Ti3BO [Cmcm, #63] by r²SCAN -> crystal density 4.90 g/cm3, formation energy with respect to competing phases 108 meV per atom, atomisation energy per atom 6.06 eV/atom, D(EF) 0.51 per eV per atom
ZnCr2N [P63/mmc, #194], double counting: following, bands: r2scan, kelvin: 600 by r2SCAN+DMFT at 600 K, paramagnetic -> paramagnetic DMFT band gap 0.0 eV, long-time local moment from DMFT 1.40 μB, instantaneous on-site magnetic moment m_inst (DMFT) 2.46 μB
Ga2BeSiN4 [Pna21, #33] by r²SCAN -> volume per atom 9.8 Å³/atom
Sc2BaSe4 [P2/m, #10] by HSE06 -> calculated Eg (direct) 1.55 eV
NbTiAgO5 [I4/mmm, #139] by r²SCAN -> net spin moment 0.00 μB per atom
AgPS4 [P-1, #2] by rev-vdW-DF2 -> net spin moment 0.00 μB per atom
Ta4B3 [Pmmm] by r²SCAN -> net spin moment 0.00 μB per atom
Ni15S32 [R-3, #148] by r²SCAN -> net spin moment 0.05 μB per atom